WP12O24 (space group P-1)
functional: HSE06 hybrid DFT
calculated band gap: 4.39 eV

Ti7O9 (space group C2/m)
functional: r2SCAN+U
bulk modulus: 166 GPa

RbHf3TiN5 (space group R3m)
functional: r2SCAN meta-GGA
share of the equilibrium shape on its main form of face: 58 %
elongation of the equilibrium shape: 1
sphericity of the equilibrium shape: 0.67
formation energy of a 5 nm particle: -1.557 eV per atom

CaSiTeO6 (space group P-6c2)
functional: r2SCAN meta-GGA
formation energy: -2.30 eV per atom